| Crystal | Symmetry | Theory | Remark | top zone-centre optical mode [cm⁻¹] |
|---|---|---|---|---|
| Ge4 S7 Te1 | Pm | r2SCAN+D3(BJ) | without LO-TO splitting | 397 |